[LDA] trigonal Hf1 S4 Sn1 in P3m1, no. 156, ε_biax = -0.75% in the (0001) plane: calculated band gap = 0.98 eV
[HSE] BaMgAg2In in I-4m2: calculated band gap = 0.00 eV
[WC] orthorhombic N4 Nb1 Ru1 Zr2 in Pmm2, no. 25: calculated band gap = 0.00 eV
[DD-r2SCANH] orthorhombic Bi2 Br1 Cl1 S2 in Pmm2, no. 25: calculated band gap = 2.50 eV